tetragonal MgH₂(100)/cubic Si(110) interface, coincidence cell 2; r2SCAN+rVV10; work of separation (WoS) 1.69 J m⁻²; shortest interatomic distance across the interface 1.53 Å; interface dipole potential step ΔV -1.18 eV